Simulation summary

V₃GaO₈ (Cm, monoclinic), -3.6% uniaxial strain along [010]
functional: r2SCANh
calculated VBM–CBM gap: 1.01 eV

ordered Sn₀.₇₅Si₀.₂₅O₂ (P4̄m2, tetragonal), at 2.5 GPa
functional: PET-MAD-S 1.6+D3(BJ) (machine-learned potential)
remark: without LO-TO splitting
maximum zone-center phonon frequency (no LO-TO splitting): 865 cm-1

MoV₂B₆ (P6/mmm, hexagonal)
functional: PET-OMAD-S (machine-learned potential)
polycrystalline shear modulus in the Voigt-Reuss-Hill approximation: 186.6 GPa
VRH Young's modulus: 452.3 GPa
elastic modulus C11: 571.2 GPa
elastic modulus C12: 95.75 GPa
elastic modulus C13: 180.8 GPa
elastic modulus C33: 334.0 GPa

ordered Mg₀.₅Zn₀.₅Lu (P4/mmm, tetragonal), on the lattice of MgLa2Zn
functional: DFT-PBEsol
remark: without LO-TO splitting
maximum zone-center phonon frequency (no LO-TO splitting): 163 cm-1

Cu2ZnSiTe4 (I-4)
functional: MS0
average volume per atom: 26.0 Å^3/atom

CuSn₂As₃ (Cc, monoclinic)
functional: DFT-PBEsol
polycrystalline shear modulus in the Voigt-Reuss-Hill approximation: 26.98 GPa
VRH Young's modulus: 70.81 GPa
isotropic Poisson ratio (VRH): 0.312
polycrystalline P-wave velocity: 4.141 km/s
v_t (polycrystal): 2.165 km/s
θ_D from the mean sound velocity: 245.7 K

KCuAgBiCl₆ (R3, rhombohedral)
functional: DFT-r2SCAN
average volume per atom: 29.3 Å^3/atom

ordered Hf₀.₂₅Zr₀.₇₅C (I4/mmm, tetragonal)
functional: DFT-r2SCAN
ρ_calc: 8.033 g/cm3
average nearest-neighbour interatomic distance: 2.341 Å
a: 4.694 Å
lattice parameter c: 9.386 Å
average distance from the C site to its 2 nearest neighbors: 2.343 Å